formula  space group  system  functional  remark  result
zinc oxide (ZnO)  -  (Na_Zn + H_i) complex, charge 0, atom: O with 3 Zn at 1.92 Å and 1 Na at 2.18 Å, 2.2 Å from the defect  PBEsol ΔSCF on r²SCAN geometries  such values missed their lab check  ΔEB(O 1s) relative to the perfect crystal -0.68 eV
β-Si3N4(0001) terminated with 6.0 NH2 and 6.0 NH groups per nm²  -  reaction N-H* + SiMe3Cl → N-SiMe2Cl* + CH4 (first ligand exchange), surface supercell of 1.50 nm²  transition-state theory on HSE06-D3(BJ)//r²SCAN+rVV10  r2SCAN+rVV10 missed its lab check on barriers; a higher saddle may lie on the way  log10 r (r in s⁻¹ per free site), from the gas phase at 1 Torr and 100 °C -23.1; log10 r (r in s⁻¹ per free site), from the gas phase at 1 Torr and 200 °C -18.4; log10 r (r in s⁻¹ per free site), from the gas phase at 1 Torr and 300 °C -15.2; log10 r (r in s⁻¹ per free site), from the gas phase at 1 Torr and 400 °C -13.0; log10 of the rate constant in s⁻¹ from the adsorbed state at 100 °C -17.8; log10 of the rate constant in s⁻¹ from the adsorbed state at 200 °C -11.7
amorphous In-Ga-Zn oxide (In:Ga:Zn = 2:1:2)  -  In atom (bonded to 5 O; 3.67 Å from the defect) at an O vacancy (charge +2; the missing O was bonded to 1 In, 1 Ga and 1 Zn; nearest metals Zn at 2.3 Å, Ga at 2.7 Å, In at 3.0 Å, In at 3.1 Å and Ga at 3.4 Å)  HSE06 on r²SCAN geometries  such values missed their lab check, which had only other elements; a learned potential made the glass  indium-115 quadrupolar coupling C_Q 291 MHz
a-InGaO (In:Ga = 1:1)  -  O atom (bonded to 2 In and 1 Ga; to 3 In and 1 Ga without the defect; 3.76 Å from the defect) at interstitial H (charge +1; as a hydroxyl; nearest metals Ga at 2.4 Å, In at 2.7 Å, Ga at 2.8 Å, In at 2.9 Å and In at 3.1 Å)  LAK on r²SCAN geometries  such values missed their lab check; a learned potential made the glass; includes a lasting rearrangement of the glass  C_Q (e²qQ/h) of ¹⁷O -2.83 MHz
the gas-phase dissociation BFCl → BCl + F  -  -  B2GP-PLYP-D3(BJ)//ωB97X-D3(BJ)  not checked against measurements  D_0 5.47 eV
hexafluoroacetylacetone (enol) adsorbed on a free monolayer of MoS2  -  coverage 0.72 per nm², intact  r²SCAN+rVV10  -  minimum nonbonded C(ads)···S(surf) distance 3.35 Å
cubic Bi4Pt3La3  I-43d  r2SCAN-optimized geometry  PBEsol + Boltzmann transport with a constant mean free path  not checked against measurements; without dispersion, so weakly bound layers or chains may lie too far apart  orbital contribution to the transverse MR ratio (3-axis avg., B·λ = 100 T·nm) 4.7 %; orbital contribution to the transverse MR ratio (3-axis avg., B·λ = 1000 T·nm) 100 %; orbital LMR at B × MFP = 100 T nm (mean of three axes) 2.8 %; orbital LMR at B × MFP = 1000 T nm (mean of three axes) 29 %
protonolysis reaction MoO2Br2(g) + N2H4(g) → MoO2(NH2NH)Br(g) + HBr(g)  -  -  transition-state theory with Eckart tunneling on PBE0-D3(BJ)//ωB97X-D3(BJ)  the same calculation in ωB97M-V missed its lab check on rates  log10 k at 100 °C (high-pressure limit, k in cm³ molecule⁻¹ s⁻¹) -15.4; log10 k at 200 °C (high-pressure limit, k in cm³ molecule⁻¹ s⁻¹) -15.3; log10 k at 300 °C (high-pressure limit, k in cm³ molecule⁻¹ s⁻¹) -15.3; log10 k at 400 °C (high-pressure limit, k in cm³ molecule⁻¹ s⁻¹) -15.2